We ran r2SCAN molecular dynamics on the recoil ejection of SiCl from the surface of initially bare Si(100), with buckled dimers (p(2×2)), then modified (added HCl: 0.8 per nm²) (kick along the outward normal to the group SiCl as a whole, which has 3 Si-Si bonds to the surface and whose Si lies 1.94 Å below the highest atom, 1.18 nm² cell at 0 K, one trajectory after a recoil of 9.184 eV) and found that its ΔE_pot at 126.62 fs is 6.91 eV, its ΔE_pot at 170.62 fs is 7.16 eV and its ΔE_pot at 234.42 fs is 7.58 eV.
When one impact of a neutral 15 eV He atom on bare W(100) (incident along the normal, on a line that passes 1.19 Å from W at the top and 1.11 Å from W 1.5 Å below the top, slab at 0 K, depths below the host's highest atom, negative above it) is calculated with r2SCAN molecular dynamics (remark: one trajectory, not a mean), the ΔE_pot at 0.5 fs is 0.04 eV, the ΔE_pot at 2.9 fs is 0.14 eV, the ΔE_pot at 5.3 fs is 0.38 eV, the ΔE_pot at 7.8 fs is 1.11 eV, the ΔE_pot at 10.4 fs is 4.55 eV and the ΔE_pot at 13.5 fs is 5.24 eV.
When one impact of a neutral 50 eV Ar atom on amorphous Si3N4 bearing fluorine and NH in a rearranged geometry (incident along the normal, on a line that passes 1.77 Å from H 0.7 Å above the top and 1.30 Å from N at the top, slab at 0 K, depths below the host's highest atom, negative above it) is calculated with r2SCAN molecular dynamics (remark: the total energy wasn't well conserved; one trajectory, not a mean; a learned potential made the glass), the ΔE_pot at 0.8 fs is 0.00 eV, the ΔE_pot at 5 fs is 0.17 eV, the ΔE_pot at 9.2 fs is 1.35 eV, the ΔE_pot at 13.5 fs is 5.69 eV, the ΔE_pot at 18.2 fs is 11.57 eV and the ΔE_pot at 23.7 fs is 20.50 eV.
When one impact of a neutral 50 eV Ar atom on pristine (-111) facet of m-HfO2 (incident at 90° to the surface plane, undeflected path 0.80 Å from O and 1.59 Å from Hf, respectively 1.2 and 1.2 Å beneath the highest host atom, depth positive below that atom, target temperature 0 K) is calculated with r2SCAN molecular dynamics (remark: one trajectory, not a mean), the ΔE_pot at 0.8 fs is -0.03 eV, the ΔE_pot at 5 fs is -0.05 eV, the ΔE_pot at 9.2 fs is 0.11 eV, the ΔE_pot at 13.4 fs is 1.40 eV, the ΔE_pot at 17.7 fs is 7.69 eV and the ΔE_pot at 22.7 fs is 19.45 eV.
When one impact of a neutral 6.8 eV Xe atom on clean Pt(111) surface (incidence angle 45° from the surface normal, impact parameters 1.37 and 0.74 Å to two top-layer Pt atoms, slab at 0 K, depth measured from the topmost host atom, positive inward) is calculated with r2SCAN molecular dynamics (remark: one trajectory, not a mean), the ΔE_pot at 113.1 fs is 2.63 eV, the ΔE_pot at 136.5 fs is 1.54 eV, the ΔE_pot at 191 fs is 1.48 eV, the ΔE_pot at 243.1 fs is 1.52 eV, the ΔE_pot at 295.3 fs is 1.28 eV and the ΔE_pot at 347.7 fs is 1.01 eV.
When one impact of a neutral 25 eV Ar atom on bare Mo(110) (incident along the normal, aimed at a point 0.1 Å from the middle of the widest gap between the top atoms, on a line that passes 1.56 Å from Mo at the top and 1.72 Å from Mo at the top, slab at 0 K, depths below the host's highest atom, negative above it) is calculated with r2SCAN molecular dynamics (remark: one trajectory, not a mean), the ΔE_pot at 48.8 fs is 11.66 eV, the ΔE_pot at 116.5 fs is 16.29 eV, the ΔE_pot at 137.1 fs is 17.40 eV, the ΔE_pot at 156.3 fs is 15.78 eV, the ΔE_pot at 193.9 fs is 13.15 eV and the ΔE_pot at 234 fs is 9.68 eV.
When the recoil ejection of Cl from the surface of initially bare TiN(100), then modified (N replaced by 3 Cl: 2.8 per nm²) (single recoil event of 6.832 eV, outermost Cl knocked outward at 0° to the surface normal, 2 Cl-Ti bonds to the substrate, 0.71 nm² supercell at 0 K) is calculated with r2SCAN molecular dynamics (remark: the fragment may still share charge with the slab where its flight was stopped), the ΔE_pot at 8.76 fs is 0.44 eV, the ΔE_pot at 18.16 fs is 1.17 eV, the ΔE_pot at 26.5 fs is 1.74 eV, the ΔE_pot at 37.27 fs is 2.38 eV, the ΔE_pot at 48.99 fs is 3.01 eV and the ΔE_pot at 61.76 fs is 3.56 eV.
We ran r2SCAN molecular dynamics on one impact of a neutral 15 eV Ar atom on amorphous SiO2 with a free OH surface concentration of 1.4 × 10¹⁴ cm⁻² (incident along the normal, aimed at a point 0.1 Å from the highest Si atom, on a line that passes 1.28 Å from O at the top and 1.96 Å from H 0.1 Å above the top, slab at 0 K, depths below the host's highest atom, negative above it) (remark: one trajectory, not a mean; a learned potential made the glass) and found that its ΔE_pot at 64.3 fs is 6.22 eV, its ΔE_pot at 82.3 fs is 6.35 eV, its ΔE_pot at 100.3 fs is 7.03 eV, its ΔE_pot at 118.3 fs is 6.17 eV and its ΔE_pot at 158.8 fs is 7.06 eV.
When the recoil ejection of GeH from the surface of H-covered Ge(110) with one H adsorbed on each first-layer Ge atom (COM kick to GeH along the outward normal, E_recoil = 8.827 eV, 3 Ge-Ge bonds to slab, group's Ge at depth 1.26 Å from topmost atom, A_cell = 1.36 nm², T = 0 K, one run) is calculated with r2SCAN molecular dynamics, the ΔE_pot at 123.99 fs is 6.99 eV and the ΔE_pot at 164.19 fs is 6.96 eV.
When the recoil ejection of Cl from the surface of (111) surface of copper, initially bare, with 6.1 chlorine atoms added per square nanometer (single recoil event of 3.812 eV, outermost Cl knocked outward at 0° to the surface normal, 3 Cl-Cu bonds to the substrate, 0.66 nm² supercell at 0 K) is calculated with r2SCAN molecular dynamics, the ΔE_pot at 13.27 fs is 0.70 eV, the ΔE_pot at 24.9 fs is 1.48 eV, the ΔE_pot at 41.75 fs is 2.25 eV, the ΔE_pot at 63.04 fs is 2.79 eV and the ΔE_pot at 84.55 fs is 3.02 eV.
When one impact of a neutral 66 eV Ar atom on (0001) surface of graphite (incidence along the surface normal, impact parameters of 0.70 Å and 0.72 Å with respect to two first-layer C atoms, surface temperature 0 K, depth counted downward from the top host atom) is calculated with r2SCAN molecular dynamics (remark: one trajectory, not a mean), the ΔE_pot at 0.7 fs is -0.02 eV, the ΔE_pot at 4.4 fs is 0.31 eV, the ΔE_pot at 8 fs is 3.06 eV, the ΔE_pot at 11.9 fs is 13.82 eV, the ΔE_pot at 15.5 fs is 26.71 eV and the ΔE_pot at 16.5 fs is 28.31 eV.
When the recoil ejection of O from the surface of bare α-Al2O3(0001) (individual trajectory of oxygen recoiling perpendicularly outward from 0.14 Å below the slab's highest atom, initial kinetic energy 14.14 eV, 3 O–Al bonds to the surface, 0 K, 1.37 nm² cell) is calculated with r2SCAN molecular dynamics, the ΔE_pot at 4.19 fs is 1.26 eV, the ΔE_pot at 8.7 fs is 3.61 eV, the ΔE_pot at 12.9 fs is 5.50 eV, the ΔE_pot at 18.65 fs is 6.88 eV, the ΔE_pot at 25.05 fs is 7.58 eV and the ΔE_pot at 32 fs is 8.09 eV.